Task: estimate the a mean-field microkinetic model on rev-vdW-DF2 (worse than guessing on published processes) result for rhodium thermal ALD on Rh(211), metal precursor [RhCl(CO)2]2, second reactant O2, third reactant H2 (doses: 10 Pa for 2 s then 100 Pa for 10 s then 100 Pa for 10 s, with 5 s purges) (remark: this model missed its lab check; every site acts as a step edge in the model; the model has no sink for the precursor's carbon, so any that stays limits growth).
Answer: lowest temperature of the ALD window (scanned from 50 to 400 °C) 50 °C

Task: estimate the a mean-field microkinetic model on rev-vdW-DF2 (worse than guessing on published processes) result for thermal ALD of ruthenium films on Ru(10-15) from the amidinate precursor Ru(Me-amd)2(CO)2 with H2 as the second reactant (doses: 10 Pa for 2 s then 100 Pa for 10 s, with 5 s purges, Me-amd: N,N'-dimethylacetamidinate) (remark: this model missed its lab check; every site acts as a step edge in the model; the precursor already loosens a ligand as it lands; the model has no sink for the precursor's carbon, so any that stays limits growth; rests on which adsorbates are assumed to crowd each other; the precursor may go on decomposing, so the real window may end far lower; the film may be impure; by-products leave only because the model's crowding weakens their binding).
Answer: lowest temperature of the ALD window (scanned from 50 to 400 °C) 100 °C